Within DFT-HSE06, Zn20BeS20 in P1, #1 is found to have a calculated VBM–CBM gap of 2.8 eV. CdIn2SnN4 in I-4, #82 was studied in DFT-HSE06, where its calculated VBM–CBM gap equals 0.5 eV. Ag3Mg8InGa4Se16 in P-4m2 was studied in HSEsol, where its calculated VBM–CBM gap equals 0.0 eV. Within DFT-HSE06, OsSbP in P21/c, #14 is found to have a calculated VBM–CBM gap of 1.0 eV.